Relaxed structures from a DFT study of interstitial Mg at the perfect basal screw dislocation in AlN (P63mc)

They can include metastable forms and reference structures, such as a clean host or a free molecule. Learned potentials proposed many of the starting structures, and made any amorphous part.

The defect in the perfect supercell (Al288MgN288), relaxed in r2SCAN:
577
Lattice="16.144 -14.9349 0 16.144 14.9349 0 0 0 12.4276" pbc="T T T"
N 17.926 -13.054 0.016
Al 14.349 -12.46 0.002
N 14.351 -10.561 0.002
N 19.708 -10.489 0.034
Al 12.557 -9.974 0
Al 17.92 -9.932 0.006
N 12.558 -8.075 0.001
N 23.318 -8.073 0.005
N 17.923 -8.043 0.001
Al 14.348 -7.477 0
N 14.348 -5.578 0
N 19.727 -5.573 0
N 25.113 -5.581 0.003
Al 7.178 -5.024 0
Al 17.935 -4.985 0.001
Al 23.319 -4.995 0.001
N 17.935 -3.086 0.001
N 23.32 -3.093 0.001
N 28.702 -3.092 0.001
Al 3.472 -2.618 0.015
Al 19.73 -2.504 0
Al 25.113 -2.508 0.001
N 8.967 -0.56 0.011
N 14.347 -0.599 0
N 19.73 -0.603 0
N 25.114 -0.607 0
N 30.5 -0.607 0.001
Al 1.794 -0.018 0.006
Al 17.936 -0.015 0
Al 23.319 -0.021 0
Al 28.703 -0.02 0.002
N 12.558 1.893 0.004
N 17.937 1.886 0.001
N 23.319 1.879 -0.001
N 28.703 1.878 0.002
Al 14.351 2.478 0.001
Al 19.731 2.47 0
Al 25.113 2.462 0.001
Al 3.539 2.575 0.032
Al 9.043 2.576 0.026
N 9.008 4.449 0.009
N 14.352 4.378 0.002
N 19.731 4.372 0
N 25.112 4.36 0.002
Al 12.558 4.972 0.003
Al 17.935 4.958 0
N 12.558 6.872 0.004
N 17.935 6.861 0.001
Al 8.966 7.448 0.003
Al 19.729 7.434 0.003
Al 14.351 7.452 0.002
N 19.724 9.341 0.008
N 14.353 9.354 0.001
Al 12.558 9.944 0.001
Al 17.912 9.902 0.002
N 17.869 11.807 0.008
Al 14.348 12.428 0.001
Al 7.302 0.284 0.107
N 7.268 2.113 0.137
N 11.654 -5.58 1.549
Al 9.862 -4.987 1.542
N 4.489 -3.093 1.546
N 9.844 -3.081 1.529
Al 11.65 -2.501 1.544
N 6.276 -0.643 1.501
N 15.243 -13.052 1.557
Al 17.028 -12.451 1.562
N 11.661 -10.567 1.552
N 17.033 -10.552 1.557
Al 15.241 -9.964 1.556
Al 20.616 -9.915 1.574
N 9.868 -8.083 1.55
N 15.244 -8.065 1.554
N 20.621 -8.03 1.564
Al 11.659 -7.482 1.551
Al 17.035 -7.464 1.557
Al 22.426 -7.476 1.555
N 6.277 -5.593 1.556
N 17.036 -5.568 1.556
N 22.423 -5.574 1.556
Al 15.243 -4.984 1.552
Al 20.628 -4.991 1.553
Al 26.01 -4.993 1.555
N 15.242 -3.086 1.55
N 20.627 -3.09 1.554
N 26.011 -3.092 1.554
Al 17.037 -2.499 1.552
Al 22.422 -2.506 1.554
Al 27.804 -2.507 1.556
N 0.905 -0.612 1.555
N 11.666 -0.602 1.556
N 17.038 -0.599 1.553
N 22.422 -0.606 1.553
N 27.807 -0.608 1.555
Al 4.47 0.037 1.583
Al 9.889 0.006 1.564
Al 15.244 -0.011 1.554
Al 20.628 -0.018 1.553
Al 26.012 -0.022 1.554
Al 31.391 -0.014 1.555
N 4.485 1.919 1.551
N 9.895 1.905 1.575
N 15.247 1.889 1.556
N 20.628 1.883 1.553
N 26.012 1.877 1.553
Al 11.679 2.489 1.567
Al 17.04 2.473 1.554
Al 22.423 2.466 1.552
Al 27.805 2.468 1.553
Al 6.275 2.576 1.612
N 6.259 4.447 1.591
N 11.669 4.388 1.562
N 17.041 4.375 1.555
N 22.422 4.368 1.55
Al 9.879 4.998 1.571
Al 15.246 4.962 1.556
Al 20.628 4.953 1.554
Al 26.012 4.953 1.552
N 9.872 6.89 1.568
N 15.245 6.862 1.557
N 20.629 6.856 1.555
Al 17.037 7.441 1.56
Al 22.424 7.435 1.554
Al 11.664 7.463 1.559
N 17.034 9.341 1.563
N 11.664 9.361 1.556
Al 15.24 9.936 1.559
Al 20.626 9.916 1.56
N 15.234 11.837 1.561
Al 17.013 12.425 1.573
Al 6.325 -2.614 1.65
N 17.936 -13.044 3.108
Al 14.347 -12.459 3.109
N 14.348 -10.56 3.107
N 19.723 -10.542 3.116
Al 12.555 -9.973 3.105
Al 17.931 -9.956 3.11
N 12.556 -8.073 3.103
N 17.933 -8.058 3.108
N 23.323 -8.042 3.12
Al 8.977 -7.495 3.103
Al 14.347 -7.477 3.106
Al 19.726 -7.458 3.114
N 8.98 -5.595 3.101
N 14.347 -5.577 3.105
N 19.727 -5.564 3.112
N 25.115 -5.568 3.113
Al 7.19 -5.033 3.122
Al 12.553 -4.99 3.103
Al 17.934 -4.981 3.108
Al 23.318 -4.989 3.11
N 12.55 -3.09 3.098
N 17.935 -3.083 3.106
N 23.319 -3.089 3.109
N 28.7 -3.093 3.112
Al 3.585 -2.5 3.117
Al 8.991 -2.502 3.109
Al 14.346 -2.5 3.103
Al 19.73 -2.502 3.106
Al 25.113 -2.508 3.108
N 3.589 -0.598 3.108
N 8.963 -0.6 3.103
N 14.35 -0.601 3.108
N 19.73 -0.602 3.106
N 25.114 -0.608 3.107
N 30.498 -0.606 3.108
Al 1.79 -0.007 3.114
Al 7.171 -0.014 3.113
Al 12.559 -0.01 3.111
Al 17.936 -0.015 3.107
Al 23.32 -0.022 3.106
Al 28.702 -0.018 3.108
N 7.166 1.885 3.124
N 12.565 1.889 3.117
N 17.937 1.885 3.107
N 23.321 1.878 3.104
N 28.701 1.88 3.107
Al 3.581 2.499 3.119
Al 8.968 2.488 3.114
Al 14.355 2.478 3.112
Al 19.731 2.468 3.107
Al 25.114 2.465 3.105
N 8.966 4.389 3.112
N 14.353 4.377 3.112
N 19.731 4.368 3.106
N 25.114 4.364 3.104
Al 7.178 5.003 3.128
Al 12.561 4.971 3.115
Al 17.938 4.957 3.109
Al 23.322 4.951 3.104
N 12.559 6.87 3.113
N 17.939 6.859 3.11
N 23.324 6.853 3.101
Al 19.731 7.442 3.111
Al 8.973 7.471 3.117
Al 14.35 7.452 3.112
N 19.731 9.347 3.109
N 14.35 9.352 3.113
Al 12.556 9.943 3.112
Al 17.936 9.934 3.112
N 17.94 11.839 3.107
Al 14.345 12.429 3.115
N 7.206 -3.129 3.152
N 15.247 -13.05 4.659
Al 17.037 -12.451 4.662
N 11.661 -10.568 4.657
N 17.036 -10.553 4.66
Al 15.243 -9.966 4.659
Al 20.628 -9.953 4.665
N 9.871 -8.083 4.655
N 15.245 -8.067 4.658
N 20.626 -8.055 4.662
Al 11.662 -7.486 4.658
Al 17.037 -7.471 4.661
Al 22.421 -7.465 4.67
N 6.277 -5.605 4.655
N 11.663 -5.586 4.658
N 17.038 -5.573 4.66
N 22.419 -5.568 4.666
Al 9.871 -5 4.66
Al 15.245 -4.987 4.658
Al 20.626 -4.981 4.663
Al 26.011 -4.988 4.666
N 4.486 -3.098 4.66
N 9.878 -3.099 4.653
N 15.247 -3.088 4.655
N 20.627 -3.083 4.662
N 26.011 -3.09 4.664
Al 6.28 -2.503 4.674
Al 11.666 -2.501 4.659
Al 17.039 -2.498 4.659
Al 22.422 -2.504 4.662
Al 27.804 -2.506 4.665
N 0.899 -0.605 4.662
N 6.275 -0.606 4.654
N 11.656 -0.6 4.66
N 17.039 -0.6 4.66
N 22.422 -0.605 4.66
N 27.806 -0.608 4.66
Al 4.486 -0.006 4.673
Al 9.861 -0.008 4.669
Al 15.246 -0.011 4.662
Al 20.627 -0.021 4.66
Al 26.011 -0.023 4.659
Al 31.391 -0.014 4.662
N 4.48 1.892 4.661
N 9.862 1.891 4.666
N 15.249 1.888 4.664
N 20.627 1.878 4.659
N 26.012 1.875 4.657
Al 6.277 2.486 4.679
Al 11.657 2.479 4.666
Al 17.041 2.472 4.662
Al 22.421 2.46 4.656
Al 27.803 2.468 4.659
N 6.276 4.387 4.669
N 11.659 4.38 4.664
N 17.041 4.372 4.662
N 22.421 4.358 4.652
Al 20.628 4.949 4.66
Al 9.864 4.97 4.669
Al 15.248 4.963 4.664
Al 26.012 4.952 4.657
N 9.868 6.871 4.667
N 15.249 6.864 4.664
N 20.629 6.85 4.66
Al 17.04 7.449 4.664
Al 22.425 7.431 4.658
Al 11.66 7.456 4.666
N 11.661 9.356 4.665
N 17.042 9.351 4.664
Al 15.248 9.94 4.665
Al 20.632 9.931 4.664
N 15.252 11.84 4.664
Al 17.045 12.43 4.669
N 17.933 -13.043 6.212
Al 14.345 -12.46 6.21
N 14.349 -10.562 6.211
N 19.725 -10.546 6.21
Al 12.557 -9.976 6.21
Al 17.934 -9.957 6.213
N 12.56 -8.078 6.207
N 17.934 -8.058 6.214
N 23.319 -8.062 6.218
Al 8.973 -7.502 6.209
Al 14.349 -7.478 6.211
Al 19.728 -7.465 6.215
N 8.971 -5.6 6.212
N 14.354 -5.58 6.21
N 19.727 -5.568 6.214
N 25.113 -5.577 6.217
Al 7.176 -5.006 6.209
Al 12.562 -4.991 6.209
Al 17.934 -4.983 6.213
Al 23.319 -4.989 6.22
N 7.18 -3.106 6.178
N 12.571 -3.092 6.204
N 17.935 -3.085 6.213
N 23.319 -3.089 6.217
N 28.705 -3.094 6.217
Al 3.598 -2.508 6.229
Al 8.976 -2.513 6.21
Al 14.356 -2.498 6.21
Al 19.73 -2.502 6.216
Al 25.113 -2.505 6.217
N 3.587 -0.605 6.219
N 8.965 -0.609 6.215
N 14.348 -0.599 6.213
N 19.73 -0.603 6.215
N 25.114 -0.606 6.215
N 30.495 -0.608 6.213
Al 1.795 -0.008 6.215
Al 7.175 -0.005 6.235
Al 12.552 -0.008 6.217
Al 17.935 -0.017 6.215
Al 23.319 -0.022 6.214
Al 28.701 -0.02 6.213
N 7.171 1.891 6.215
N 12.557 1.891 6.216
N 17.936 1.882 6.215
N 23.319 1.878 6.212
N 28.7 1.878 6.21
Al 3.585 2.491 6.214
Al 8.964 2.479 6.225
Al 14.349 2.476 6.216
Al 19.729 2.462 6.212
Al 25.116 2.456 6.21
N 25.118 4.35 6.206
N 8.967 4.381 6.219
N 14.351 4.377 6.216
N 19.728 4.36 6.209
Al 23.326 4.931 6.202
Al 7.173 4.971 6.228
Al 12.556 4.966 6.219
Al 17.937 4.957 6.214
N 23.331 6.82 6.193
N 12.559 6.867 6.218
N 17.936 6.858 6.215
Al 19.729 7.44 6.213
Al 8.968 7.457 6.219
Al 14.351 7.452 6.217
N 19.728 9.342 6.212
N 14.354 9.353 6.218
Al 12.558 9.941 6.218
Al 17.941 9.939 6.216
N 17.947 11.84 6.218
Al 14.355 12.428 6.218
N 9.882 -8.112 7.747
N 6.248 -5.693 7.702
N 9.914 -3.104 7.737
Al 6.305 -2.512 7.747
Al 22.408 7.375 7.73
N 15.236 -13.051 7.762
Al 17.02 -12.446 7.755
N 11.668 -10.576 7.765
N 17.03 -10.547 7.763
Al 15.239 -9.964 7.764
Al 20.631 -9.941 7.756
N 15.242 -8.066 7.765
N 20.627 -8.047 7.761
Al 11.666 -7.491 7.76
Al 17.034 -7.467 7.765
Al 22.425 -7.48 7.777
N 11.674 -5.594 7.758
N 17.037 -5.57 7.765
N 22.422 -5.577 7.771
Al 9.881 -5.004 7.762
Al 15.244 -4.987 7.766
Al 20.627 -4.993 7.771
Al 26.009 -4.994 7.771
N 4.501 -3.111 7.782
N 15.245 -3.087 7.767
N 20.627 -3.091 7.769
N 26.011 -3.093 7.769
Al 11.678 -2.496 7.756
Al 17.038 -2.501 7.769
Al 22.421 -2.506 7.77
Al 27.804 -2.507 7.768
N 0.893 -0.605 7.762
N 6.269 -0.612 7.764
N 11.656 -0.598 7.766
N 17.037 -0.602 7.768
N 22.422 -0.605 7.769
N 27.807 -0.607 7.768
Al 4.495 0.006 7.766
Al 9.846 -0.008 7.779
Al 15.243 -0.013 7.768
Al 20.627 -0.019 7.768
Al 26.012 -0.022 7.769
Al 31.387 -0.014 7.764
N 4.471 1.907 7.771
N 9.87 1.891 7.769
N 15.246 1.887 7.769
N 20.628 1.881 7.768
N 26.013 1.877 7.767
Al 6.289 2.474 7.792
Al 11.655 2.478 7.771
Al 17.039 2.471 7.768
Al 22.423 2.462 7.766
Al 27.808 2.463 7.767
N 6.269 4.386 7.768
N 11.661 4.38 7.77
N 17.041 4.371 7.767
N 22.423 4.364 7.764
Al 20.62 4.934 7.765
Al 26.019 4.934 7.756
Al 9.862 4.966 7.776
Al 15.248 4.963 7.769
N 20.612 6.825 7.763
N 9.866 6.869 7.77
N 15.25 6.864 7.769
Al 11.658 7.454 7.771
Al 17.043 7.451 7.769
N 11.66 9.355 7.77
N 17.047 9.354 7.772
Al 15.252 9.941 7.77
Al 20.637 9.918 7.764
N 15.258 11.841 7.772
Al 17.054 12.43 7.773
N 7.371 -3.435 9.001
Al 7.246 -5.236 9.207
N 17.905 -13.032 9.305
Al 14.35 -12.46 9.321
N 14.352 -10.561 9.32
N 19.705 -10.485 9.292
Al 12.558 -9.978 9.32
Al 17.918 -9.935 9.316
N 12.556 -8.079 9.319
N 23.316 -8.079 9.327
N 17.922 -8.044 9.321
Al 9.013 -7.559 9.315
Al 14.347 -7.478 9.319
Al 19.73 -7.483 9.325
N 9.048 -5.693 9.313
N 14.35 -5.579 9.32
N 19.728 -5.578 9.323
N 25.111 -5.58 9.322
Al 12.556 -4.994 9.316
Al 17.936 -4.988 9.321
Al 23.317 -4.994 9.325
N 12.555 -3.093 9.32
N 17.936 -3.088 9.321
N 23.319 -3.092 9.323
N 28.702 -3.093 9.32
Al 3.638 -2.47 9.347
Al 8.994 -2.518 9.28
Al 14.346 -2.499 9.321
Al 19.73 -2.504 9.322
Al 25.113 -2.508 9.323
N 3.578 -0.56 9.326
N 8.966 -0.618 9.329
N 14.345 -0.6 9.322
N 19.73 -0.603 9.322
N 25.114 -0.607 9.322
N 30.5 -0.605 9.323
Al 1.774 0.004 9.305
Al 12.549 -0.011 9.321
Al 17.935 -0.017 9.322
Al 23.32 -0.021 9.322
Al 28.703 -0.02 9.322
N 7.192 1.884 9.292
N 12.557 1.889 9.323
N 17.936 1.883 9.322
N 23.321 1.88 9.321
N 28.704 1.877 9.321
Al 8.945 2.473 9.322
Al 14.349 2.476 9.322
Al 19.73 2.464 9.323
Al 25.115 2.463 9.32
Al 3.528 2.577 9.27
N 8.975 4.385 9.328
N 14.352 4.376 9.321
N 19.729 4.363 9.324
N 25.118 4.364 9.318
Al 7.162 4.933 9.345
Al 23.323 4.945 9.317
Al 12.559 4.967 9.321
Al 17.936 4.955 9.321
N 12.559 6.868 9.322
N 17.938 6.854 9.321
N 23.327 6.853 9.31
Al 19.731 7.434 9.315
Al 8.962 7.451 9.322
Al 14.35 7.452 9.321
N 19.737 9.335 9.32
N 14.351 9.353 9.32
Al 12.557 9.942 9.321
Al 17.95 9.947 9.321
N 17.968 11.853 9.331
Al 14.349 12.43 9.318
Al 7.078 -0.177 9.481
Al 6.503 -2.883 10.47
N 6.296 -5.583 10.841
Al 4.33 0.284 10.817
N 15.247 -13.048 10.877
Al 17.039 -12.448 10.876
N 11.668 -10.575 10.874
N 17.039 -10.548 10.878
Al 15.243 -9.966 10.875
Al 20.636 -9.994 10.876
N 9.88 -8.11 10.886
N 15.241 -8.066 10.874
N 20.625 -8.073 10.877
Al 11.665 -7.49 10.874
Al 17.03 -7.461 10.874
Al 22.42 -7.491 10.879
N 11.666 -5.589 10.875
N 17.034 -5.567 10.875
N 22.421 -5.583 10.877
Al 9.87 -5.014 10.864
Al 15.242 -4.984 10.873
Al 20.628 -4.993 10.875
Al 26.009 -4.998 10.876
N 4.504 -3.124 10.922
N 9.848 -3.108 10.867
N 15.243 -3.086 10.874
N 20.628 -3.091 10.875
N 26.011 -3.095 10.875
Al 11.646 -2.503 10.869
Al 17.038 -2.501 10.874
Al 22.421 -2.506 10.876
Al 27.803 -2.508 10.875
N 0.905 -0.602 10.877
N 11.653 -0.602 10.877
N 17.038 -0.601 10.875
N 22.422 -0.606 10.875
N 27.807 -0.608 10.875
Al 9.861 0.005 10.863
Al 15.243 -0.012 10.874
Al 20.628 -0.019 10.875
Al 26.012 -0.021 10.875
Al 31.392 -0.011 10.877
N 9.868 1.906 10.887
N 15.247 1.888 10.875
N 20.629 1.882 10.875
N 26.012 1.879 10.874
N 4.319 2.112 10.861
Al 6.264 2.298 10.901
Al 11.662 2.485 10.873
Al 17.039 2.472 10.875
Al 22.423 2.466 10.874
Al 27.808 2.464 10.875
N 6.271 4.335 10.888
N 11.668 4.385 10.876
N 17.04 4.373 10.875
N 22.423 4.368 10.872
Al 26.019 4.936 10.88
Al 9.877 4.99 10.866
Al 15.246 4.962 10.875
Al 20.628 4.952 10.873
N 9.873 6.885 10.872
N 15.246 6.863 10.876
N 20.631 6.858 10.874
Al 17.038 7.443 10.869
Al 22.426 7.43 10.868
Al 11.663 7.461 10.875
N 17.039 9.344 10.866
N 11.664 9.36 10.876
Al 15.245 9.938 10.872
Al 20.622 9.906 10.876
N 15.243 11.84 10.871
Al 17.027 12.431 10.86
N 6.153 0.232 11.092
Mg 5.619 -1.452 12.008
Al 8.976 -7.499 12.424
Al 19.728 -7.475 12.424
N 8.967 -5.598 12.421
Al 12.555 -4.99 12.425
N 7.123 -3.115 12.417
N 12.549 -3.091 12.422
Al 8.927 -2.47 12.396
Al 14.343 -2.498 12.425
N 3.632 -0.644 12.403
Al 12.554 -0.008 12.426
Al 7.17 4.94 12.423
Al 23.322 4.952 12.426
N 23.32 6.857 12.423
